DFT results

- LaInGe [#12]: PBEsol lowest ω_opt(Γ) (< 0 if imaginary) 67.46 cm^-1, e-ph coupling constant 0.462, mean free path le of conduction electrons at 300 K 5.892 nm
- CaLa2Ga3 [#123], -1.2% [001] uniaxial strain: r2SCAN lowest ω_opt(Γ) (< 0 if imaginary) 56.22 cm^-1
- As3AlN3P [#156]: MACE-MPA-0 (machine-learned potential) lowest ω_opt(Γ) (< 0 if imaginary) -221.7 cm^-1
- zinc tantalate [#44]: PBEsol lowest ω_opt(Γ) (< 0 if imaginary) 88.36 cm^-1, average ε∞ 5.665, directionally averaged lattice thermal conductivity κL at 300 K 4.964 W/m-K, directionally averaged lattice thermal conductivity at 300 K without isotope scattering 4.976 W/m-K, static refractive index n(0) averaged over directions 2.380
- YAu5 [#123]: PBEsol lowest ω_opt(Γ) (< 0 if imaginary) 52.63 cm^-1, basal-plane ρe-ph at 300 K 11.62 μΩ-cm, ρc (phonon-limited, 300 K) 15.61 μΩ-cm, e-ph coupling constant 0.365, mean free path le of conduction electrons at 300 K 12.29 nm
- SNF [#114]: r²SCAN+D3(BJ) lowest ω_opt(Γ) (< 0 if imaginary) 52.08 cm^-1
- MgBiO3 [#148]: r²SCAN+D4 lowest ω_opt(Γ) (< 0 if imaginary) 96.32 cm^-1, average ε∞ 5.952, static refractive index n(0) averaged over directions 2.440
- SrNbOsGa [#216]: HSE06 lowest ω_opt(Γ) (< 0 if imaginary) 122.8 cm^-1
- MgPd5 [#65], biaxially strained by +2.4% in the (001) plane, cell otherwise fixed: HSE06 lowest ω_opt(Γ) (< 0 if imaginary) 102.7 cm^-1
- Al4NPAs2 [Amm2], on the lattice of Ga4NPAs2: PBEsol lowest ω_opt(Γ) (< 0 if imaginary) 77.87 cm^-1
- InAl2P2Sb [#119], at 2 gigapascals: r2SCAN lowest ω_opt(Γ) (< 0 if imaginary) 73.57 cm^-1, directionally averaged lattice thermal conductivity κL at 300 K 31.91 W/m-K, lattice thermal conductivity perpendicular to the c axis at 300 K 36.45 W/m-K, directionally averaged lattice thermal conductivity at 300 K without isotope scattering 32.31 W/m-K
- Ag2CdSiS4 [#31]: r²SCAN+D4 lowest ω_opt(Γ) (< 0 if imaginary) 30.50 cm^-1, average ε∞ 5.800, static refractive index n(0) averaged over directions 2.408
- NbCo [#10]: PET-OMat-S (machine-learned potential) lowest ω_opt(Γ) (< 0 if imaginary) 69.46 cm^-1
- Fe2CoGe [P4/mmm], on the lattice of Fe2SiGe: PBEsol lowest ω_opt(Γ) (< 0 if imaginary) 37.25 cm^-1
- ZrNbAl4 [#216]: r2SCAN lowest ω_opt(Γ) (< 0 if imaginary) 153.6 cm^-1
- W3MoS3Se5 [#156]: GFN1-xTB (tight binding) (remark: doubtful: it relaxed to a cell whose proportions differ from the given one's by over 8%) lowest ω_opt(Γ) (< 0 if imaginary) 15.38 cm^-1
- CO2 [P42/mnm], at 2 GPa: HSE06+D3 lowest ω_opt(Γ) (< 0 if imaginary) 114.3 cm^-1
- CSi3 [#187], biaxially strained by +2.25% in the (0001) plane, cell otherwise fixed: r2SCAN lowest ω_opt(Γ) (< 0 if imaginary) 95.27 cm^-1
- cubic CaSiO3 perovskite [Pm-3m], +1% uniaxial strain along [001]: LDA lowest ω_opt(Γ) (< 0 if imaginary) 217.0 cm^-1, average ε∞ 3.823, static refractive index n(0) averaged over directions 1.955, birefringence (ne − no) 0.005; vs experiment: unstrained CaSiO3 (phase not stated): refractive index = 1.62; unstrained CaSiO3 (wollastonite, P-1): size of the birefringence = 0.014 (single crystal, at 589 nm)
- TiMo2Pt [#40]: PBEsol lowest ω_opt(Γ) (< 0 if imaginary) 63.12 cm^-1
- LuScGa4S8 [#12]: HSE06 lowest ω_opt(Γ) (< 0 if imaginary) 43.21 cm^-1
- L12 PtNi3 [#221], biaxially strained by +0.5% in the (001) plane: r2SCAN lowest ω_opt(Γ) (< 0 if imaginary) 148.8 cm^-1
- MgLaCo2P2 [#164]: HSE06 lowest ω_opt(Γ) (< 0 if imaginary) 104.3 cm^-1
- Rh2CdHg3 [#65], under uniaxial strain of +3% in the [010] direction, other dimensions fixed: r2SCAN lowest ω_opt(Γ) (< 0 if imaginary) 43.90 cm^-1
- Mg2ScAu [#216]: PBEsol lowest ω_opt(Γ) (< 0 if imaginary) 112.2 cm^-1, e-ph coupling constant 0.218, mean free path le of conduction electrons at 300 K 9.024 nm
- TaRuNiZn [#216]: r2SCAN lowest ω_opt(Γ) (< 0 if imaginary) 172.6 cm^-1
- Li2BaTiO4 [I-42m]: PBEsol lowest ω_opt(Γ) (< 0 if imaginary) 143.8 cm^-1, average ε∞ 3.789, static refractive index n(0) averaged over directions 1.946, birefringence (ne − no) 0.036
- GaAl3As2PSb [#8]: GFN1-xTB (tight binding) lowest ω_opt(Γ) (< 0 if imaginary) 44.54 cm^-1
- Zn2SbBr [#122]: PBEsol lowest ω_opt(Γ) (< 0 if imaginary) 32.68 cm^-1
- RbKBr2 [#166]: PBEsol lowest ω_opt(Γ) (< 0 if imaginary) 67.34 cm^-1, average ε∞ 2.603, static refractive index n(0) averaged over directions 1.613, birefringence (ne − no) 0.002
- CdZn3S4 [#115], at the lattice parameters of CdZn3Se4: Stillinger-Weber (force field) lowest ω_opt(Γ) (< 0 if imaginary) 89.78 cm^-1
- Ti2PdNi3Al2 [#115]: HSE06 lowest ω_opt(Γ) (< 0 if imaginary) -46.98 cm^-1